Simulation summary

At the DFT (r2SCAN) level, intermetallic Fe7Pt [Im-3m, No. 229] shows a 400–700 nm absorption cross section per volume of a sphere in water in the small-particle limit of 15 μm²/μm³ and a 700–1350 nm absorption cross section per volume of a sphere in water in the small-particle limit of 5.4 μm²/μm³.